crystal & case & theory & remark & density of states within about 0.4 eV of the Fermi energy [states/eV per atom] \\
\hline
L10 PtPd & at a (001) biaxial strain of -0.5% & GGA-PBE & doubtful & 1.579 \\
CrB-type ZrSi & neutral interstitial hydrogen, simulation box of 24 atoms & GGA-PBEsol & doubtful: the average over energy may be far from the value at the Fermi level itself, and can even change the other way & 0.341 \\